Simulation summary

Calculations on TaNb2W2Mo4 (#12) with DFT-r2SCAN yield a Ta-5d N(E_F) per eV per Ta atom of 0.37, a Nb-4d N(E_F) per eV per Nb atom of 0.40, a W-5d N(E_F) per eV per W atom of 0.36 and a Mo-4d N(E_F) per eV per Mo atom of 0.38.
Calculations on LiGaSiF6 (#149) with DFT-r2SCAN yield an average electron effective mass of 1.10 m_e.
Calculations on Hf4AlP (#97) with DFT-r2SCAN yield a V/N of 19 Å³ per atom.
With DFT-r2SCAN, we obtain for CaCu2In (#51) a reflectivity at 450 nm of 55 %, a reflectivity at 550 nm of 65 %, a reflectivity at 633 nm of 67 % and a reflectivity at 650 nm of 66 %.
Calculations on Fe2Ni8In (#12) with DFT-r2SCAN yield a 3d orbital population per Fe atom (occupied states) of 6.6, a normalized first moment of the occupied Fe 3d projected density of states about E_F of -3.50 eV, a 3d orbital population per Ni atom (occupied states) of 8.8, a normalized first moment of the occupied Ni 3d projected density of states about E_F of -2.17 eV, a 5s orbital population per In atom (occupied states) of 1.3 and a normalized first moment of the occupied In 5s projected density of states about E_F of -7.01 eV.
Calculations on SrAg3In9 (#12) with DFT-r2SCAN yield a V/N of 24 Å³ per atom.
Calculations on Sc2Ti2CBi2 (#139) with DFT-r2SCAN (remark: metallic, and in good metals electrons carry most of the heat) yield a bulk/shear modulus ratio of 1.68, a longitudinal sound velocity v_L of 4.30 km/s, a transverse sound velocity of 2.47 km/s, an average sound speed v_avg of 2.75 km/s, a θ_Debye of 302 K and an amorphous limit of the lattice thermal conductivity of 0.70 W/mK.
Calculations on SrMnF6 (#166) with r2SCAN+U yield a valence-band effective DOS at 300 K of 4.2e+20 per cm³, a VB1–VB2 splitting in the spin channel of the VBM of 0.22 eV and an energy separation between the spin-up and spin-down valence-band maxima of 0.06 eV.